Calculated properties

## Sr₂NiH₅ (Pmn2₁, no. 31)
r²SCAN results
formation energy: -0.54 eV per atom

## Ra₂GaTaO₆ (Fm-3m, no. 225)
r²SCAN results
formation energy: -2.89 eV per atom

## HfFe2Ge2 (I4/mmm)
r²SCAN results
volume: 15.2 Å³ per atom

## Ta2Si3Te (Cmcm)
r2SCAN+rVV10 results
density: 8.89 g/cm³
energy above competing phases: 124 meV/atom
cohesive energy: 5.97 eV/atom
states at Fermi level: 0.32 per eV per atom